Within GFN1-xTB (tight binding), Rh replacing Ti in titanium selenide Ti3Se4 (P63/m) (1 out of 12) is found to have an average DOS within approximately ±0.4 eV of the Fermi level of 2.643 states/eV per atom.
Within r²SCAN, the neutral Nb vacancy in Nb-Cu-Al compound NbCuAl (I4mm) (27 atoms per supercell) is found to have a mean outward NN displacement Δr around the defect of -0.012 Å and a maximum host-atom displacement of 0.096 Å.
The neutral P vacancy in lithium barium phosphide LiBaP (P63/mmc) (pure-element reservoirs, 24-atom supercell) was studied in SevenNet-0 (machine-learned potential), where its defect formation energy equals 2.63 eV.
Within rev-vdW-DF2, the (11-20) face of barium nickel germanide Ba2NiGe (R3m) (8.5 Å thick) (remark: doubtful: it includes the strain energy of another functional's geometry) is found to have a specific surface energy of 0.60 J/m^2.
Within MACE-MPA-0 (machine-learned potential), a neutral S-on-Nb antisite defect (site 1 of 2) in niobium indium sulfide Nb6InS8 (P3) (pure-element reservoirs, 30-atom supercell) is found to have a defect formation energy of 2.83 eV.
Within r²SCAN, the manganese rhodium cobalt silicide MnRhCoSi (F-43m) (remark: doubtful: it includes the strain energy of another functional's geometry) is found to have an E_form of -0.61 eV atom⁻¹.
The (101) surface of Mg2Rh3In (P4/mmm) (11.9 Å film) was studied in HSE, where its average DOS within approximately ±0.2 eV of the Fermi level equals 0.342 states/eV per atom.
Within r²SCAN+D3(BJ)+SOC, the (0001) surface of hexagonal LaH3O3 (P63/m) (9.5 Å film) is found to have an ionization potential (IP) of 5.68 eV.
Within MACE-MPA-0 (machine-learned potential), P replacing Se (site 1 of 2) in ordered MoSe0.5Te1.5 (P1) (1 out of 4) (remark: doubtful: it includes the strain energy of another functional's geometry) is found to have a substitutional energy of 0.97 eV.
The (001) surface of YbNi4As2 (P42/mnm) (9.2 Å film) was studied in r²SCAN (remark: doubtful), where its average DOS within approximately ±0.2 eV of the Fermi level equals 1.242 states/eV per atom.
In substituting for Ag in Mg3Ag2Ga9 (C2/m) (1 in 4) was studied in r²SCAN, where its substitutional energy equals 0.79 eV.
Te replacing P in La8P3NS3 (R-3m) (1 out of 6) was studied in GGA-PBEsol, where its substitutional energy equals 0.38 eV.
Within r²SCAN+SOC, the (100) surface of ZrCuGa (Pnma) (9.7 Å film) is found to have a workfunction of 4.68 eV.
Pb replacing Na (site 2 of 2) in ordered Na0.75Li0.25I (Cmmm) (1 out of 12) was studied in HSE (remark: doubtful: two programs disagree under PBEsol), where its maximum spin magnetic moment on a single atom equals 0.457 μB.
Within HSE, Fe substituting for Mn in TaNbMoMn (P4mm) (1 in 8) (remark: doubtful: it includes the strain energy of another functional's geometry) is found to have a substitutional energy of -0.49 eV.
A 2D sheet of ScGeBiTe4 (R3m) (1-layer-thick film) was studied in HSE, where its calculated min. direct gap equals 1.285 eV.
Within GGA-PBEsol, NaPoSe2(101) surface (I41/amd) (16.0 Å thick) (remark: doubtful) is found to have a workfunction of 3.88 eV.
Within r²SCAN, the neutral S vacancy (next to 1 Au and 2 Sc) in barium scandium gold sulfide BaScAuS3 (P21/m) (48 atoms per supercell) is found to have a mean outward NN displacement Δr around the defect of -0.679 Å and a maximum host-atom displacement of 2.475 Å.
Mn replacing vanadium (site 1 of 2) in vanadium niobium molybdenum telluride V2NbMoTe8 (Pmm2) (1 out of 4) was studied in r²SCAN+rVV10 (remark: doubtful: two programs disagree under rVV10), where its average DOS within approximately ±0.4 eV of the Fermi level equals 0.442 states/eV per atom, its spin polarization near the Fermi level equals 23.38 % and its total spin moment per cell equals 7.046 μB.
Bi replacing Ti in Ti6N2O (P-31m) (16.7% Bi substitution) was studied in HSE, where its average DOS within approximately ±0.4 eV of the Fermi level equals 0.291 states/eV per atom.
Within optB88-vdW, the cesium rubidium tin bromide CsRbSnBr6 (F-43m) (remark: doubtful: it includes the strain energy of another functional's geometry) is found to have an E_form of -1.55 eV atom⁻¹.
Within PET-OMat-S (machine-learned potential), Zr replacing Hf in Sc-Hf-Cu compound Sc5HfCu4 (P4/mmm) (1 out of 4) is found to have a substitutional energy of -0.07 eV.
Within PET-OMat-S (machine-learned potential), the (110) surface of VWPd4 (P4/mmm) (7.7 Å film) is found to have a specific surface energy of 1.97 J/m^2.
The neutral Cu vacancy (site 1 of 3) in ordered CuIn0.5Al0.5O2 (C2/m) (32 atoms per supercell) was studied in r²SCAN, where its total spin moment per cell equals 1 μB and its maximum spin magnetic moment on a single atom equals 0.170 μB.
Within r²SCAN, C replacing N (site 1 of 7) in hafnium titanium nitride Hf3Ti4N7 (I4mm) (7.14% C substitution) is found to have a lattice constant a of 3.105 Å, a length of lattice vector c of 30.72 Å, an average distance from the dopant site to its 6 nearest neighbors of 2.140 Å and a volume change per atom of 0.451 %.
PdIn2 (Fm-3m) was studied in r²SCAN, where its calculated bandgap energy equals 0.00 eV.
NiAl2 (C2/m) was studied in r²SCAN, where its E_form equals -0.29 eV atom⁻¹.
Within HSEsol, a 2D sheet of GaInS2Se (Cmc21) (1-layer-thick film) is found to have a calculated bandgap energy of 2.92 eV.
Within r²SCAN, Ge replacing Ga in ordered In0.25Ga0.5Al0.25As (I-42m) (1 out of 10) is found to have a lattice constant a of 5.797 Å, a length of lattice vector c of 11.57 Å, an average distance from the dopant site to its 4 nearest neighbors of 2.525 Å and a volume change per atom of 0.838 %.
The (100) face of Ta-Pt compound Ta4Pt (I4/m) (3.5 Å thick) was studied in TM, where its workfunction equals 3.74 eV.
The (010) face of Ti-Al compound Ti2Al (Pnma) (9.0 Å thick) was studied in r²SCAN, where its specific surface energy equals 2.09 J/m^2.
The (101) surface of eta-Mn3N2 (I4/mmm) (10.9 Å film) was studied in HSE (remark: not the ground state), where its calculated bandgap energy equals 0.00 eV.